Calculated properties

## interstitial fluorine at the coincidence interface joining Si-terminated CoSi2(111) and N-terminated WC-type TaN(0001), 1 solute per 0.86 nm², 7:12 surface unit cell match, twist angle 10.9°, TaN strain -2.2% and -2.2%
DFT-r2SCAN results
remark: not checked against measurements; an idealized interface, with no sites tried inside the TaN; a lower structure may exist; the clean interface may be only metastable
most negative segregation energy from an interstitial site in bulk CoSi2 (negative if segregation is favoured): -3.02 eV

## interstitial O at the Σ9 (221)[1-10] symmetric tilt grain boundary in fluorite CoSi2, 1 solute atom per 1.27 nm²
DFT-r2SCAN results
remark: not checked against measurements
most negative segregation energy from an interstitial site in bulk CoSi2 (negative if segregation is favoured): -1.18 eV